DFT results

At the r2SCAN shifted to the HSE06 gap level, La2Bi2Ti3O12 (space group I4/mmm, #139) shows a long-wavelength refractive index of 2.30, an optical permittivity ε_opt of 5.28, a n(589 nm) of 2.37, a Δn (long-wavelength limit) of 0.026, a birefringence Δn at 589 nm of 0.032 and an Abbe number (νd) of 26. At the r2SCAN+rVV10 shifted to the HSE06 gap level, Cs2ReCl6 (space group Fm-3m, #225) shows a long-wavelength refractive index of 1.84, an optical permittivity ε_opt of 3.38, a n(589 nm) of 1.88, an Abbe number (νd) of 22, a direct absorption onset at α = 1 μm⁻¹ of 3.25 eV and a computed absorption onset relative to the band gap of 0.29 eV.